Computed values

## O1-nickel dioxide [#164], zinc at the nickel position (Zn_{Ni}), 11.1% Zn-doped
SCAN+rVV10 results
net magnetic moment of the simulation cell (spin only): 2.001 μ_B
largest atomic spin magnetic moment: 0.289 μ_B

## InGaAl₂O₆ [#160], magnesium at the gallium position (Mg_{Ga}), site fraction 1/4
GGA-PBEsol results
remark: doubtful
net magnetic moment of the simulation cell (spin only): 0.467 μ_B
largest atomic spin magnetic moment: 0.095 μ_B

## hawleyite (cadmium sulfide), vanadium at the cadmium position, site fraction 1/16
OFR2 results
remark: doubtful: the moment doesn't fit the electron count, so bands are partly filled on this k-mesh
net magnetic moment of the simulation cell (spin only): 2.853 μ_B
largest atomic spin magnetic moment: 2.255 μ_B

## NaScP₂S₆ [#43], germanium at the phosphorus position (Ge_{P}), 25% Ge-doped
TPSS results
remark: doubtful
net magnetic moment of the simulation cell (spin only): 0.333 μ_B
largest atomic spin magnetic moment: 0.045 μ_B